Computed values

With DFT (PBEsol), we obtain for Zn substituted for Cu at the (211) twin boundary of θ-phase CuAl<sub>2</sub> (A = 0.74 nm² per solute) (remark: not checked against measurements) a lowest segregation energy, referenced to a substitutional site in bulk CuAl<sub>2</sub> (negative values favour segregation) of -0.18 eV.